Q: What does DFT (PBEsol) give for BaZnOSe [P3m1]?
A: The softest optical mode frequency at q = 0 (negative if unstable) is 73.20 cm^-1, the one-third of the trace of the high-frequency dielectric tensor is 5.746, the κ_l,avg (300 K) is 3.407 W/mK, the lattice thermal conductivity perpendicular to the c axis at room temperature is 3.732 W/mK, the phonon thermal conductivity along the c-axis at room temperature is 2.757 W/mK and the orientation-averaged phonon thermal conductivity at room temperature for isotopically pure material is 3.437 W/mK.

Q: What does DFT-LDA give for LaSbS2F2 [Pmn21]?
A: The electron effective mass is 0.53 m_0.

Task: estimate the PET-OMat-S (machine-learned potential) result for W4VC5 [P-6m2] (remark: without LO-TO splitting).
Answer: highest-frequency Γ mode without LO–TO splitting 743 cm^-1

Task: estimate the r2SCAN+rVV10 result for In4TeSe2S [Cm].
Answer: theoretical minimum direct band gap 0.809 eV